Within LDA, Ba2Hf2Bi3Br3 (barium hafnium bismuth bromide) [P-6m2, #187] is found to have a calculated band gap of 0.00 eV.
ScPb2SbO6 [P4/mmm] was studied in revPBE, where its calculated smallest direct gap equals 2.210 eV.